DFT results

ωB97M-V//ωB97X-D3(BJ) gives the reaction MoO2ClI⁺(g) → MoO2I(g) + Cl⁺(g) (remark: not checked against measurements; includes a large, rough spin-orbit shift) a dissociation energy at 0 K of 7.08 eV.
DFT (PBEsol) predicts that fcc Cu Σ3 (33-1)/(1 1 13) [1-10] asymmetric tilt grain boundary (remark: not checked against measurements) has a work of separation of 3.26 J/m².
rev-vdW-DF2 predicts that the step in which adsorbed CH2C(O)CHC(CH2)O and adsorbed O react to give adsorbed CH2C(O)CHC(CH)O and adsorbed OH on Ru(0001) (remark: not checked against measurements) has a reaction energy (each species adsorbed separately) of 1.16 eV.
CCSD(T)//ωB97X-D3(BJ) gives the gas-phase DEA channel AlBr3(CO) + e⁻ → AlBr3⁻ + CO (remark: not checked against measurements) a thermochemical threshold energy at 0 K of -1.08 eV.
HSE06 on r2SCAN+rVV10 geometries predicts that monoclinic ZrO2 of space group P21/c doped with Gd (3.12% of cation sites) and Ga (3.12% of cation sites), compensated by vacancies on 1.56% of O sites (stress-free, Zr30GdGaO63 SQS supercell, one configuration) (remark: not checked against measurements; 4f levels left out) has a computed band gap (counting any defect levels) of 5.26 eV.
ωB97X-D3(BJ) gives gaseous Mo(CH3)F4 a dipole moment of 1.88 D.
optB88-vdW//rev-vdW-DF2 predicts that the surface reaction RuH2(PF3)4_ads + H_ads → RuH(PF3)4_ads + H2_ads on Ru/Si-terminated CsCl-structure RuSi(110) (remark: the same calculation in rev-vdW-DF2 missed its lab check; only an estimate, as no saddle converged) has an activation barrier from the separately adsorbed reactants of 0.36 eV.
ωB97X-D3(BJ) gives the pre-reaction complex of the gas-phase ligand exchange Rh(CH2CHCH2)3 + AlI3 → Rh(CH2CHCH2)2I + Al(CH2CHCH2)I2 (in the singlet electronic state) a Al-C distance (bond that the reaction forms) of 2.06 Å and a Al-C Mayer bond order (bond that the reaction forms) of 0.74.
PBE0-D3(BJ)//ωB97X-D3(BJ) predicts that dissociative ionization of gaseous NbF5(NH3) into NbF4(NH3) + F⁺ + 2 e⁻ by electron impact (remark: not checked against measurements) has a thermochemical threshold energy at 0 K of 22.75 eV.
r2SCAN on HSE06 geometries predicts that a vacancy of O in HfO2 (space group Pca21) (charge -1, spin 1/2, on the O site with 4 Hf at a mean 2.18 Å, about C1 symmetry, nucleus: O with 3 Hf at 2.01 to 2.18 Å, 2.18 Å from the atom with the most spin) (remark: the electron may be partly the host's own; in a test radical the isotropic part was over 25% off the all-electron value) has an isotropic ¹⁷O hyperfine coupling a of -17.0 MHz and an axial ¹⁷O hyperfine coupling b (A∥ = a + 2b) of -3.98 MHz.
r2SCAN with semicore states predicts that an O atom (bonded to 2 In and 1 Zn at 1.92 to 2.16 Å) in amorphous In-Ga-Zn oxide (In:Ga:Zn = 4:2:3) (defect-free, quenched sample 6) (remark: such values missed their lab check; a learned potential made the glass) has a quadrupole coupling C_Q of ¹⁷O of 5.03 MHz.
transition-state theory on r2SCAN+rVV10 gives the reaction PH3 → PH2* + H* (with the H going to the surface's O, opening one of the surface's Si-O bonds) on a-SiO2 (4.1 OH/nm²) (1.45 nm² supercell, gas pressure 10 Pa) (remark: this method missed its lab check on sticking probabilities; one patch of a glass that a learned potential made; the product can fall back, so it assumes a further step that takes 1 s; the slab has a lower form) a log10 of the net rate per site in s⁻¹, ignoring competing reactions (150 °C) of -21.7, a log10 of the net rate per site in s⁻¹, ignoring competing reactions (250 °C) of -18.7, a log10 of the net rate per site in s⁻¹, ignoring competing reactions (350 °C) of -17.5 and a log10 of the net rate per site in s⁻¹, ignoring competing reactions (450 °C) of -16.5.
hybrid DFT (HSE06) gives interstitial Mg in CuAu-ordered GaAlAs2 (space group P-4m2) (an ordered alloy) (remark: a lower state may be missing; the guest may have taken a host atom's site; this method missed its lab check) a transition level above valence band (+2/0) of 1.19 eV and a transition level below conduction band (+2/0) of 0.66 eV.
r2SCAN on r2SCAN+rVV10 geometries gives Zr_Hf at the 180° domain wall on (010) in polar orthorhombic HfO2 (space group Pca2_1) (Pbca-type wall (tetragonal X_2⁻ mode changes sign, polar layers in register), net charge 0, defect at fractional position (0, 0, 0) of the nonpolar parent, wall area 53 Å² per defect) (remark: not checked against measurements) a binding energy to the wall (positive if they attract) of 0.001 eV and a size of its energy difference between the two domains of 0.001 eV.
DFT (r2SCAN) predicts that silicon in an interstitial position in ZrHfO4 (space group P2_1) (chemically ordered alloy) has a Bader charge of the Si atom (defect charge +4) of 3.32 e, a Bader charge of the Si atom (defect charge +2) of 2.21 e, a Bader charge of the Si atom (defect charge 0) of 1.03 e and a Bader charge of the Si atom (defect charge -2) of -0.09 e.
DFT (r2SCAN) predicts that one He atom captured by the Al monovacancy in Al2Cu (space group I4/mcm) (helium with 9 Al and 4 Cu in its coordination shell) has a Bader charge of He of -0.09 e and a Bader volume of He of 6.6 Å³.
r2SCAN+rVV10 predicts that a W atom (bonded to 6 F, and to N of the surface) of intact adsorbed WF6 on bare TiN(100) (coverage 0.86 per nm²) has a shortest bond length W-F of 1.89 Å, a longest bond length W-F of 2.07 Å, a bond length W-N (to the surface) of 2.06 Å and a height above the adsorbate-free surface's top heavy atom of 2.1 Å.
LAK ΔSCF on r2SCAN geometries gives an In atom (with a share of the trapped electrons; neighbours O at 2.08, 2.11 and 2.12 Å; nearest metal In at 2.76 Å; 3.77 Å from the defect) at interstitial H (charge -1; as a hydroxyl; nearest metals Zn at 2.4 Å, Zn at 2.4 Å, Ga at 3.1 Å, In at 3.4 Å and Ga at 3.4 Å) in non-crystalline In–Ga–Zn oxide with [In]:[Ga]:[Zn] = 1:1:4 (remark: not checked against measurements; a learned potential made the glass; metals trap two of the electrons, and in HSE06 such forms are almost never as stable as charge +1; without the cell's charged background, about 0.2 eV higher per unit of positive charge) a core-level In 3d binding-energy shift (relative to its element's mean in the defect-free film) of -0.41 eV.
DFT (r2SCAN) predicts that an In atom (bonded to 6 O; 3.90 Å from the defect) at an O vacancy holding one H (charge +1; as H on metal; the missing O was bonded to 4 In; nearest metals In at 2.1 Å, In at 2.2 Å, In at 2.3 Å, In at 2.6 Å and In at 3.5 Å) in non-crystalline In–Ga–Zn oxide with [In]:[Ga]:[Zn] = 10:1:1 (remark: such values missed their lab check, which had only other elements; a learned potential made the glass) has a quadrupole coupling C_Q of ¹¹⁵In of 202 MHz and a field-gradient asymmetry η of 0.71.
HSE06 ΔSCF on r2SCAN+rVV10 geometries gives a surface O atom (bonded to 3 Zr, and to Si of the adsorbate; 0.7 Å below the adsorbate-free surface's top heavy atom) beside reacted SiH2Cl2 (split into SiH2 (on O) and 2 × Cl (on Zr)) on hydroxyl-covered monoclinic ZrO2(-111) with a bridging OH density of 4.5 × 10¹⁴ cm⁻² (surface coverage 0.75 nm⁻²) (remark: its lab check passed, but had no case like this; other products may be lower) a core-level O 1s binding energy (from the vacuum level of the adsorbate-free surface, calibrated to one measured line) of 535.69 eV and a core-level O 1s binding-energy shift (relative to the substrate's own line) of 1.05 eV.
transition-state theory on optB88-vdW//r2SCAN+rVV10 predicts that bis(diethylamino)silane adsorbed on a full inhibitor layer of (dimethylamino)trimethylsilane (bound by SiMe3(NMe2) → SiC5H14N* + ½ H2; 2.0 per nm²) on bare W(110) (1.48 nm² cell) (remark: not checked against measurements; it binds more strongly between the inhibitors; rates may be too high at low temperature; with estimated vibrations) has a log10 of the rate constant of molecular desorption in s⁻¹ (150 °C) of 10.2, a log10 of the rate constant of molecular desorption in s⁻¹ (250 °C) of 11.9 and a log10 of the rate constant of molecular desorption in s⁻¹ (350 °C) of 13.0.
LAK ΔSCF on r2SCAN geometries gives an O atom (neighbours Ga at 1.85 Å (which has 4 O), Ga at 1.90 Å (3 O), Ga at 1.90 Å (4 O); 2.47 Å from the defect) at an O vacancy holding one H (charge +1; as H on metal; the missing O was bonded to 3 Ga; nearest metals Ga at 1.8 Å, Ga at 2.0 Å, Ga at 2.3 Å, Ga at 3.3 Å and Zn at 3.4 Å) in amorphous ternary oxide containing gallium and zinc in a mole ratio of 2 to 1 (remark: not checked against measurements; a learned potential made the glass; without the cell's charged background, about 0.2 eV higher per unit of positive charge) a core-level O 1s binding-energy shift (relative to its element's mean in the defect-free film) of 1.19 eV.
binary-encounter-Bethe (BEB) theory on Hartree-Fock orbitals with an ωB97M-V threshold gives gaseous GeI3 (name: triiodogermyl radical) (remark: not checked against measurements) an electron-impact ionization rate coefficient (Maxwellian electrons, kT = 2 eV) of 9.9e-16 m³/s, an electron-impact ionization rate coefficient (Maxwellian electrons, kT = 3 eV) of 7.1e-15 m³/s, an electron-impact ionization rate coefficient (Maxwellian electrons, kT = 5 eV) of 3.9e-14 m³/s and an electron-impact ionization rate coefficient (Maxwellian electrons, kT = 10 eV) of 1.7e-13 m³/s.
harmonic transition-state theory on RPBE//rev-vdW-DF2 gives Co(CH3C(O)CHC(CH2)O)(acac)* → Co(acac)* + CH3C(O)CHC(CH2)O* on the Co(0001) surface (acac: acetylacetonate) (remark: no saddle, and the path may rise further) a log10 of the forward rate constant in s⁻¹ (200 °C) of 6.1, a log10 of the forward rate constant in s⁻¹ (300 °C) of 7.4, a log10 of the forward rate constant in s⁻¹ (400 °C) of 8.3 and a log10 of the backward rate constant in s⁻¹ (300 °C, per site at unit coverages) of 8.1.